DFT results

A neutral scandium-site vacancy (VSc) in Sc₂IrNi₃ intermetallic (R3̄m, No. 166) (24 atoms per supercell, pure elements as reference) was studied in DFT-PBEsol, where its formation enthalpy equals 2.72 eV.
A neutral W-on-Nb antisite (site 1 of 2) in Nb3W4Mo (P4/mmm) (32-atom cell, from the pure elements) was studied in DFT-r2SCAN, where its formation enthalpy equals -0.07 eV.
Within DFT-PBEsol, a neutral aluminum-site vacancy (VAl) (next to 6 Al, 3 Cr and 3 Ti) in titanium chromium aluminum carbide Ti₃CrAl₂C₂ (P3m1, No. 156) (32 atoms per supercell, pure elements as reference) is found to have a formation enthalpy of 3.10 eV.
Within MACE-MPA-0 (machine-learned potential), a neutral N vacancy (site 2 of 2) in In6N2PAs3 (P1) (24-atom cell, from the pure elements) is found to have a formation enthalpy of 0.29 eV.
Within DFT-r2SCAN, a neutral silicon-site vacancy (VSi) (next to 1 Nb, 4 Si, 5 Ti and 2 Zr) in zirconium niobium titanium silicide ZrNbTi₆Si₈ (P2/m, No. 10) (32 atoms per supercell, pure elements as reference) is found to have a formation enthalpy of 1.73 eV.
Within DFT-HSE06, a neutral copper-site vacancy (VCu) (site 2 of 5) in LaCu₁₀In intermetallic (Pmmm, No. 47) (24 atoms per supercell, pure elements as reference) (remark: doubtful: it includes the strain energy of another functional's geometry) is found to have a formation enthalpy of 1.22 eV.
Within DFT-PBEsol, neutral interstitial lithium (Liᵢ) in rubidium mercury thallium chloride RbHgTlCl₆ (P312, No. 149) (27 atoms per supercell, pure elements as reference) is found to have a formation enthalpy of -2.21 eV.
A neutral Co vacancy (site 3 of 3) in Y2FeCo3Si4 (P-4m2) (40-atom cell, from the pure elements) was studied in SevenNet-l3i5 (machine-learned potential), where its formation enthalpy equals 1.57 eV.
A neutral mercury-site vacancy (VHg) in mercury manganese fluoride HgMnF₆ (R3̄, No. 148) (32 atoms per supercell, pure elements as reference) was studied in DFT-r2SCAN, where its formation enthalpy equals 6.03 eV.
A neutral hafnium-site vacancy (VHf) (8-fold site) in Hf₂STe₃ (C2/m, No. 12) (36 atoms per supercell, pure elements as reference) was studied in r2SCAN+D3(BJ), where its formation enthalpy equals 5.32 eV.
Within SOGGA, neutral interstitial oxygen (Oᵢ) in gallium aluminum nitride Ga₅AlN₆ (Pm, No. 6) (24 atoms per supercell, pure elements as reference) is found to have a formation enthalpy of 1.39 eV.
Within DFT-r2SCAN, a neutral zinc-site vacancy (VZn) in RhZn₂Ga intermetallic (P4/mmm, No. 123) (32 atoms per supercell, pure elements as reference) (remark: doubtful) is found to have a formation enthalpy of 0.44 eV.